According to PET-OMAD-S (machine-learned potential), cubic Mn3Ni (#221) has a shear modulus (Hill average) of 163.4 GPa, a Young's modulus (Hill average) of 411.1 GPa, an elastic constant C11 of 432.9 GPa, an elastic constant C12 of 208.4 GPa, an elastic constant C44 of 210.1 GPa and a Poisson's ratio (Hill average) of 0.258. At the PET-OMat-S (machine-learned potential) level, hexagonal NbIrZn (#189) shows a shear modulus (Hill average) of 73.22 GPa, a Young's modulus (Hill average) of 195.0 GPa, an elastic constant C11 of 320.3 GPa, an elastic constant C12 of 161.8 GPa, an elastic constant C13 of 121.6 GPa and an elastic constant C33 of 294.8 GPa. At the PET-OMat-S (machine-learned potential) level, monoclinic Zn2SnSe2S2 (#5) shows a shear modulus (Hill average) of 20.61 GPa, a Young's modulus (Hill average) of 50.98 GPa, a highest zone-centre vibration of the computed cell of 315.4 cm⁻¹, an energy of mixing from Zn2SnSe4 and Zn2SnS4 in the I-42m structure of 3.795 meV/atom, a Poisson's ratio (Hill average) of 0.237 and a longitudinal speed of sound in a polycrystal of 3.659 km/s. According to PET-MAD-S 1.6 (machine-learned potential), LuInF4 (C2/c) has a shear modulus (Hill average) of 15.21 GPa, a Young's modulus (Hill average) of 34.55 GPa, a Poisson's ratio (Hill average) of 0.136, a longitudinal speed of sound in a polycrystal of 2.526 km/s, a transverse speed of sound in a polycrystal of 1.640 km/s and an elastic Debye temperature of 204.7 K. At the PET-OMAD-S (machine-learned potential) level, tetragonal Al7PSb6 (#119) shows a shear modulus (Hill average) of 29.88 GPa, a Young's modulus (Hill average) of 75.83 GPa, an elastic constant C11 of 100.2 GPa, an elastic constant C12 of 23.24 GPa, an elastic constant C13 of 41.10 GPa and an elastic constant C33 of 81.23 GPa. According to PET-OMAD-S (machine-learned potential), triclinic AgAlSiTe3Se (#1) has a shear modulus (Hill average) of 18.74 GPa, a Young's modulus (Hill average) of 47.15 GPa, a highest zone-centre vibration of the computed cell of 379.6 cm⁻¹, an energy of mixing from AgAlSiTe4 and AgAlSiSe4 in the I-4 structure of 7.015 meV/atom, a Poisson's ratio (Hill average) of 0.258 and a longitudinal speed of sound in a polycrystal of 3.306 km/s. According to DFT-PBEsol, tetragonal Cs2PbCl5Br (#107) has a shear modulus (Hill average) of 5.81 GPa, a Young's modulus (Hill average) of 14.78 GPa, an elastic constant C11 of 19.08 GPa, an elastic constant C12 of 5.22 GPa and an elastic constant C13 of 8.15 GPa. At the Stillinger-Weber (force field) level, rhombohedral ordered ZnS0.25Se0.25Te0.5 (#160) shows a shear modulus (Hill average) of 34.05 GPa, a Young's modulus (Hill average) of 90.20 GPa, an elastic constant C11 of 154.2 GPa, an elastic constant C12 of 73.70 GPa, an elastic constant C13 of 52.99 GPa and an elastic constant C33 of 116.9 GPa.